Simulation summary

Q: What does PBEsol give for PdSeS(001) in P2₁/c (t_film = 11.3 Å)?
A: The mean nearest-neighbour distance is 2.269 Å, the z_max − z_min of the slab's atomic positions is 9.360 Å and the shortest interatomic distance is 2.059 Å.

Q: What does PBE+D3(BJ) give for a sheet of GaS in R3m (4 layers)?
A: The mean nearest-neighbour distance is 2.341 Å, the vertical distance between the top and bottom atoms is 27.64 Å and the average layer-to-layer distance is 7.670 Å.

Task: estimate the rev-vdW-DF2 result for an atomically thin sheet of GeBiSbTe₄ in P2/m (N = 2 layers).
Answer: mean nearest-neighbour distance 3.006 Å, vertical distance between the top and bottom atoms 24.78 Å and average layer-to-layer distance 13.78 Å

Q: What does PBE give for Mo₃Nb₂(100) in C2/m (t_film = 19.6 Å)?
A: The mean nearest-neighbour distance is 2.688 Å, the z_max − z_min of the slab's atomic positions is 17.94 Å and the shortest interatomic distance is 2.542 Å.